With B3LYP-D4/C-PCM with no outer waters, we obtain for [VO(C6H5O2)2(H2O)2]⁺ in aqueous solution (distorted octahedral, singlet, ligand bound by 2 phenolic O and 1 phenolic OH, protonated at coordinated phenolic O and phenolic O; ligand, in any protonation state: catecholate) a bond length V–O(phenolic) of 1.813 Å, a bond length from V to the ligand's phenolic OH of 2.354 Å, a d(V–O_oxo) of 1.571 Å, a shortest V–Ow bond distance of 2.057 Å and a maximum V–O distance to coordinated water of 2.097 Å.